[r²SCAN] tungsten aluminum silicide (W2AlSi) [P4mm]: resistivity–mean free path product along the worst axis = 58.2 ×10⁻¹⁶ Ω m²
[r²SCAN] Pt-Co-Ga compound Pt2CoGa [I4/mmm]: resistivity–mean free path product along the worst axis = 18.5 ×10⁻¹⁶ Ω m², degree of spin polarization of the current = 66 %
[r²SCAN] barium gallium silicide (Ba3Ga2Si3) [Cmcm]: resistivity–mean free path product along the worst axis = 50.5 ×10⁻¹⁶ Ω m²
[r²SCAN] Y-Pt-Ga compound Y2PtGa10 [I4/mmm]: resistivity–mean free path product along the worst axis = 78.8 ×10⁻¹⁶ Ω m²